First-principles data

Task: estimate the r2SCAN meta-GGA result for MoP (P-6m2) (at 2 GPa).
Answer: resistivity times mean free path, ρλ (in the basal plane) 13.01 10⁻¹⁶ Ω m² and resistivity times mean free path, ρλ (along c) 9.152 10⁻¹⁶ Ω m²

Task: estimate the DFT (PBEsol) result for TaNb2C3 (P-3m1).
Answer: resistivity times mean free path, ρλ (in the basal plane) 7.755 10⁻¹⁶ Ω m², resistivity times mean free path, ρλ (along c) 7.943 10⁻¹⁶ Ω m², Poisson's ratio (Hill average) 0.228, longitudinal speed of sound in a polycrystal 7.812 km/s, transverse speed of sound in a polycrystal 4.638 km/s and elastic Debye temperature 687.8 K

Task: estimate the DFT (PBEsol) result for trigonal ZrWC (P3m1, no. 156) (on the lattice of TiWC).
Answer: resistivity times mean free path, ρλ (in the basal plane) 10.01 10⁻¹⁶ Ω m² and resistivity times mean free path, ρλ (along c) 13.30 10⁻¹⁶ Ω m²

Q: What does DFT (PBE) give for face-centered tetragonal indium?
A: The resistivity times mean free path, ρλ (in the basal plane) is 7.389 10⁻¹⁶ Ω m² and the resistivity times mean free path, ρλ (along c) is 7.888 10⁻¹⁶ Ω m².

Task: estimate the DFT (PBE) result for CsCl-type ruthenium aluminide (-3% biaxial strain in the (001) plane, other dimensions held).
Answer: resistivity times mean free path, ρλ (in the basal plane) 5.359 10⁻¹⁶ Ω m², resistivity times mean free path, ρλ (along c) 5.557 10⁻¹⁶ Ω m², energy relative to the unstrained cell 39.12 meV/atom and mean in-plane stress, positive in tension -16.49 GPa

Task: estimate the DFT (PBEsol) result for tetragonal TiMoAl2 (I4/mmm, no. 139).
Answer: resistivity times mean free path, ρλ (in the basal plane) 12.28 10⁻¹⁶ Ω m² and resistivity times mean free path, ρλ (along c) 7.970 10⁻¹⁶ Ω m²

Task: estimate the DFT (PBEsol) result for rhombohedral TaTiC2 (R3m, no. 160).
Answer: resistivity times mean free path, ρλ (in the basal plane) 13.94 10⁻¹⁶ Ω m² and resistivity times mean free path, ρλ (along c) 12.97 10⁻¹⁶ Ω m²

Task: estimate the DFT (PBEsol) result for tetragonal TiMoN (I-4m2, no. 119).
Answer: resistivity times mean free path, ρλ (in the basal plane) 17.32 10⁻¹⁶ Ω m², resistivity times mean free path, ρλ (along c) 15.85 10⁻¹⁶ Ω m², Poisson's ratio (Hill average) 0.283, longitudinal speed of sound in a polycrystal 7.318 km/s, transverse speed of sound in a polycrystal 4.029 km/s and elastic Debye temperature 588.9 K

Q: What does DFT (PBEsol) give for trigonal TaNbMoP3 (P3m1, no. 156)?
A: The resistivity times mean free path, ρλ (in the basal plane) is 16.42 10⁻¹⁶ Ω m², the resistivity times mean free path, ρλ (along c) is 21.73 10⁻¹⁶ Ω m², the Poisson's ratio (Hill average) is 0.243, the longitudinal speed of sound in a polycrystal is 6.808 km/s, the transverse speed of sound in a polycrystal is 3.967 km/s and the elastic Debye temperature is 530.8 K.

Q: What does DFT (PBEsol) give for fcc iridium (+3% biaxial strain in the (001) plane)?
A: The resistivity times mean free path, ρλ (in the basal plane) is 3.598 10⁻¹⁶ Ω m², the resistivity times mean free path, ρλ (along c) is 4.095 10⁻¹⁶ Ω m², the energy relative to the unstrained cell is 48.98 meV/atom and the mean in-plane stress, positive in tension is 17.88 GPa.

Task: estimate the WC result for hcp zinc (P6_3/mmc, no. 194) (at 20 GPa).
Answer: resistivity times mean free path, ρλ (in the basal plane) 13.05 10⁻¹⁶ Ω m² and resistivity times mean free path, ρλ (along c) 7.652 10⁻¹⁶ Ω m²

Task: estimate the r2SCAN meta-GGA result for rhombohedral PtAg (R-3m, no. 166) (on the lattice of PtCu).
Answer: resistivity times mean free path, ρλ (in the basal plane) 6.697 10⁻¹⁶ Ω m² and resistivity times mean free path, ρλ (along c) 17.71 10⁻¹⁶ Ω m²

Q: What does DFT (PBEsol) give for rock-salt tantalum monocarbide (Fm-3m, no. 225) (+1% biaxial strain in the (001) plane)?
A: The resistivity times mean free path, ρλ (in the basal plane) is 6.981 10⁻¹⁶ Ω m², the resistivity times mean free path, ρλ (along c) is 7.023 10⁻¹⁶ Ω m², the energy relative to the unstrained cell is 5.968 meV/atom and the mean in-plane stress, positive in tension is 8.486 GPa.

Task: estimate the DFT (PBEsol) result for cubic Al (aluminum) (Fm-3m, no. 225) (-1.5% biaxial strain in the (001) plane).
Answer: resistivity times mean free path, ρλ (in the basal plane) 5.131 10⁻¹⁶ Ω m² and resistivity times mean free path, ρλ (along c) 4.933 10⁻¹⁶ Ω m²

Q: What does DFT (PBE) give for hexagonal close-packed elemental silver (+1% biaxial strain in the (0001) plane)?
A: The resistivity times mean free path, ρλ (in the basal plane) is 8.519 10⁻¹⁶ Ω m², the resistivity times mean free path, ρλ (along c) is 8.936 10⁻¹⁶ Ω m² and the mean in-plane stress, positive in tension is 1.571 GPa.

Task: estimate the revPBE result for hexagonal TaP2 (tantalum diphosphide) (P6/mmm, no. 191).
Answer: resistivity times mean free path, ρλ (in the basal plane) 6.049 10⁻¹⁶ Ω m² and resistivity times mean free path, ρλ (along c) 4.492 10⁻¹⁶ Ω m²

Q: What does DFT (PBEsol) give for hcp magnesium metal (-3% biaxial strain in the (0001) plane)?
A: The resistivity times mean free path, ρλ (in the basal plane) is 10.27 10⁻¹⁶ Ω m², the resistivity times mean free path, ρλ (along c) is 8.272 10⁻¹⁶ Ω m² and the mean in-plane stress, positive in tension is -2.020 GPa.

Task: estimate the DFT (PBEsol) result for B2 LuAu (Pm-3m, no. 221) (-1.5% biaxial strain in the (001) plane).
Answer: resistivity times mean free path, ρλ (in the basal plane) 11.55 10⁻¹⁶ Ω m², resistivity times mean free path, ρλ (along c) 10.55 10⁻¹⁶ Ω m² and mean in-plane stress, positive in tension -2.384 GPa

Task: estimate the r2SCAN meta-GGA result for TiNbC (R3m).
Answer: resistivity times mean free path, ρλ (in the basal plane) 11.65 10⁻¹⁶ Ω m² and resistivity times mean free path, ρλ (along c) 8.275 10⁻¹⁶ Ω m²

Task: estimate the DFT (PBEsol) result for rhombohedral TiMoC (R3m, no. 160).
Answer: resistivity times mean free path, ρλ (in the basal plane) 13.98 10⁻¹⁶ Ω m² and resistivity times mean free path, ρλ (along c) 11.84 10⁻¹⁶ Ω m²

Task: estimate the DFT (PBEsol) result for tetragonal RuCuAl (I4mm, no. 107) (on the lattice of NiCuAl).
Answer: resistivity times mean free path, ρλ (in the basal plane) 5.961 10⁻¹⁶ Ω m² and resistivity times mean free path, ρλ (along c) 11.26 10⁻¹⁶ Ω m²

Task: estimate the DFT (PBEsol) result for bcc tantalum metal (+1% biaxial strain in the (001) plane).
Answer: resistivity times mean free path, ρλ (in the basal plane) 4.238 10⁻¹⁶ Ω m², resistivity times mean free path, ρλ (along c) 4.022 10⁻¹⁶ Ω m², energy relative to the unstrained cell 2.848 meV/atom and mean in-plane stress, positive in tension 2.571 GPa

Q: What does r2SCAN meta-GGA give for tetragonal TiCu (P4/nmm, no. 129) (on the lattice of TiAu)?
A: The resistivity times mean free path, ρλ (in the basal plane) is 11.70 10⁻¹⁶ Ω m² and the resistivity times mean free path, ρλ (along c) is 23.48 10⁻¹⁶ Ω m².

Task: estimate the DFT (PBEsol) result for NiAs-type SnCu (P63/mmc) (+2% uniaxial strain along [0001], other dimensions held).
Answer: resistivity times mean free path, ρλ (in the basal plane) 8.580 10⁻¹⁶ Ω m², resistivity times mean free path, ρλ (along c) 10.27 10⁻¹⁶ Ω m², energy relative to the unstrained cell 3.583 meV/atom and uniaxial stress, positive in tension 3.051 GPa